4H-SiC, Ag incorporated on the Si sublattice, on the hexagonal site of Si, net spin 2 μB at charge -1 and 1 μB at charge -2
functional: DD-r2SCAN
remark: the spin is unsure
transition level above valence band (-1/-2): 2.19 eV
transition level below conduction band (-1/-2): 1.32 eV

ferroelectric orthorhombic HfO2, Al interstitial
functional: r2SCAN with HSE06 band edges
remark: a lower state may be missing; the host's gap may be too narrow; the carriers probably lie mostly on the host's atoms
transition level above valence band (+3/+1): 4.58 eV
transition level below conduction band (+3/+1): 1.50 eV
transition level above valence band (+1/-1): 4.96 eV
transition level below conduction band (+1/-1): 1.12 eV